Calculated properties

PET-OMAD-S (machine-learned potential) gives TaNO [C2/m] (-1.2% biaxial strain in the (100) plane) a strain energy per atom of 4.094 meV per atom and an avg. in-plane stress (+ = tension) of -4.113 GPa.
GGA-PBEsol gives monoclinic YScAl2N4 [C2/m, No. 12] (+2.4% biaxial strain parallel to (010), zero out-of-plane strain) (remark: without LO-TO splitting) a highest phonon wavenumber at q = 0 (without LO–TO splitting) of 636 1/cm.
MS-B86bl predicts that HfPtNiZn [F-43m] has a formation enthalpy of -0.68 eV per atom.
MS-B86bl gives cubic MgYCu4 [F-43m, No. 216] a volume of 15.4 Å^3/atom.
HSE gives BaAu2Sn [R-3m] an electronic DOS in a window of about ±0.2 eV centered on the Fermi energy of 0.297 states/eV per atom and a Fermi velocity averaged over the Fermi surface of 8.773 10⁵ m/s.
r2SCAN+SOC gives YRhIn2 [Cmcm] (+1.6% biaxial strain in the (100) plane, other dimensions held) an electronic DOS in a window of about ±0.2 eV centered on the Fermi energy of 0.538 states/eV per atom, a strain energy per atom of 6.591 meV per atom and an avg. in-plane stress (+ = tension) of 2.913 GPa.
GGA-PBEsol predicts that orthorhombic TiTa3Si2 [Fmm2, No. 42] (+1% equibiaxial strain in (001)) has an electronic DOS in a window of about ±0.2 eV centered on the Fermi energy of 0.617 states/eV per atom, a strain energy per atom of 4.015 meV per atom and an avg. in-plane stress (+ = tension) of 3.990 GPa.
DFT-LDA predicts that In2Ga2S2TeSe [Pm] has a volume of 23.4 Å^3/atom.
HSE gives SrAl2Te4 [I422] (-2.25% biaxial strain in the (001) plane) a theoretical bandgap energy of 2.17 eV.
r²SCAN gives MgLa2Al [Fm-3m] an electronic DOS in a window of about ±0.2 eV centered on the Fermi energy of 0.760 states/eV per atom, a Fermi velocity averaged over the Fermi surface of 2.596 10⁵ m/s, a shear modulus (VRH average) of 26.37 GPa, an E_Hill of 65.37 GPa, a stiffness matrix element C11 of 59.07 GPa and a stiffness matrix element C12 of 33.19 GPa.
HSE predicts that trigonal ordered Sn0.25Si0.75 [P3m1, No. 156] has a theoretical min. direct gap of 0.696 eV.
MACE-MPA-0 (machine-learned potential) gives monoclinic Ir4Sb3AsTe4 [Cm, No. 8] a bulk modulus K of 126 GPa.
r2SCAN+D3(BJ) gives monoclinic NbOClBr2 [C2, No. 5] (uniaxially strained by -0.8% along [100]) a unit-cell parameter a of 12.90 angstrom, a b-axis length of 3.900 angstrom, a cell length c of 11.24 angstrom, a calculated density of 4.025 g/cm³, a mean nearest-neighbour distance of 2.194 angstrom and a smallest first-neighbour distance of niobium of 1.778 angstrom.
SOGGA predicts that ReAlSn [I4mm] has a minimum optical phonon frequency ω_min at the Γ point (imaginary modes negative) of 157.7 1/cm.
HSE gives hexagonal SrCuSn [P6_3/mmc, No. 194] (lattice parameters set to SrCuGe values) an electronic DOS in a window of about ±0.2 eV centered on the Fermi energy of 0.371 states/eV per atom.
HSE gives tetragonal AlB4N5 [I-4m2, No. 119] (under 10 GPa) a theoretical bandgap energy of 4.64 eV.
rVV10 predicts that monoclinic Sb2OSSe [C2/m, No. 12] has a bulk modulus K of 29 GPa.
GGA-PBEsol gives SrPbSSe [R3m] a theoretical min. direct gap of 1.503 eV.
GGA-PBEsol gives monoclinic Cr5W [C2/m, No. 12] an electronic DOS in a window of about ±0.2 eV centered on the Fermi energy of 0.671 states/eV per atom, a shear modulus (VRH average) of 128.4 GPa, an E_Hill of 334.9 GPa, a Hill-averaged Poisson ratio of 0.304, a vL (polycrystal) of 6.673 km s⁻¹ and a transverse sound velocity vt of the polycrystalline aggregate of 3.540 km s⁻¹.
LDA (VWN) predicts that L10 MnPd [P4/mmm, No. 123] (uniaxially strained by -1.5% along [110]) has a net spin moment of 0.00 μ_B/atom.
r²SCAN gives TiGeO4 [I-4m2] (-3% biaxial strain in the (001) plane) a theoretical min. direct gap of 3.182 eV.
PET-MAD-S 1.6 (machine-learned potential) gives triclinic ordered Zn0.5Cd0.5N6 [P1, No. 1] a volume of 15.2 Å^3/atom.
BEEF-vdW gives orthorhombic YZrAg2 [Amm2, No. 38] (remark: doubtful: it includes the strain energy of another functional's geometry) a formation enthalpy of -0.03 eV per atom.
HSE gives monoclinic Ba2LaTaO6 [C2/m, No. 12] (remark: without LO-TO splitting) a highest phonon wavenumber at q = 0 (without LO–TO splitting) of 793 1/cm.